DFT results

[r2SCAN] Cs2ZnSn in Cmcm: heat of formation = -0.26 eV/atom